First-principles data

Cu2SnBr6 (R-3), at 2 GPa
functional: HSE06+D3
theoretical band gap: 1.69 eV

monoclinic Al2AsIn2PSb2 (No. 5), lattice parameters set to Ga2Al2PSb2As values
functional: DFT-r2SCAN
theoretical band gap: 1.37 eV

tetragonal LuSnTi (No. 129)
functional: r2SCAN+SOC
theoretical band gap: 0.00 eV

9R-barium metasilicate
functional: DFT-PBEsol
theoretical band gap: 3.65 eV

trigonal HfI6Ru (No. 162), under biaxial strain of -1.5% in the (0001) plane
functional: DFT (LDA)
theoretical band gap: 1.02 eV

tetragonal CsLiMnTe2 (No. 119), under biaxial strain of -0.8% in the (001) plane
functional: GW (G0W0 from r2SCAN)
remark: not the ground state
theoretical band gap: 3.00 eV

orthorhombic gallium monophosphide (GaP) (No. 36)
functional: DFT-HSE06
theoretical band gap: 2.19 eV
lab value: GaP (phase not stated): band gap = 2.26 eV (near room temperature)

hexagonal GeInN2Nb4 (No. 187)
functional: HISS
theoretical band gap: 0.00 eV